Computed values

r2SCAN+rVV10 run on Ti_5 cluster on the clean TiN(100) surface, energetically best arrangement flat on the substrate finished: shortest Ti-Ti distance within the cluster = 2.62 Å, shortest distance to a surface N atom = 1.94 Å, net Bader charge on the cluster = 1.86 e, net Hirshfeld spin moment on the cluster = 3.1 μB, adhesion energy against the free cluster frozen in this shape (positive if bound) = 12.63 eV